Simulation summary

formula & case & theory & remark & shortest Au-Au bond length in the cluster [Å] & min. distance to a surface tantalum atom [Å] & sum of the Bader charges of the cluster atoms [e] & net spin magnetization of the cluster by Hirshfeld partitioning [μ_B] & energy to detach the cluster from the support with its shape held frozen (positive if bound) [eV] \\
\hline
a 6-atom Au cluster on bare cubic TaN(100), distorted & lowest heaped or upright form & GGA-PBEsol & the thin slab's layers came apart, and that gain counts as binding; a soft, vacancy-free slab, unlike the real crystal & 2.76 & 2.60 & -2.34 & 0.0 & 9.04 \\